At the HSE06 level, cerium on the gallium site (Ce(Ga)) in GaN (net charge +1 e) shows an interatomic separation r(Ce-N) for the 3 N atoms closest to Ce of 2.15 angstrom, a radial force constant kr between Ce and each of its 3 nearest N neighbours of 9.9 eV/Å², an interatomic distance r(Ce–N) to the 4th closest N atom of 2.20 angstrom and a Ce–N stretching force constant for the 4th nearest N atom of 8.1 eV/Å².